DFT results

amorphous InGaZnO4 of low density (4.75 g/cm³), In atom (neighbours O at 2.09, 2.09, 2.14, 2.16 and 2.52 Å; nearest metal Ga at 3.12 Å; 2.36 Å from the defect) at an O vacancy holding one H (charge 0; as H on metal; the missing O was bonded to 2 In and 1 Ga; nearest metals Ga at 1.8 Å, In at 2.2 Å, In at 2.4 Å, Ga at 3.3 Å and Zn at 3.3 Å) by r2SCAN (remark: not checked against measurements; a learned potential made the glass; it may ionize in a larger cell; this method's Ga and In couplings were 30 to 70% too small in two measured radicals; the isotropic part lacks core polarization; this form is never the stable one in HSE06) => ¹¹⁵In isotropic hyperfine coupling constant 842 MHz, principal ¹¹⁵In hyperfine coupling constant of least magnitude 830 MHz, A_mid(¹¹⁵In) (hyperfine principal value of intermediate magnitude) 832 MHz, ¹¹⁵In A-tensor principal value (largest by absolute value) 865 MHz